Computed values

Formula	Symmetry	System	Functional	Result	observed
PtSrTeO₆	#149	-	HSE06	calculated bandgap 4.11 eV	-
Ru₂B₃	#194	+2% biaxial strain parallel to (11-20)	r2SCAN	density of electronic states g(E) within roughly 0.2 eV on either side of the Fermi level 0.207 states/eV per atom; E(ε) − E(0) 15.81 meV/atom; avg. in-plane stress (+ = tension) 13.34 GPa	-
α′-FeCo	-	-	r2SCAN	magnetization M 2.41 μB/atom	saturation moment per atom = 2.42 μB (ordered alloy)
SnCdPb₂Se₄	#160	-	PBEsol	calculated bandgap 0.15 eV	-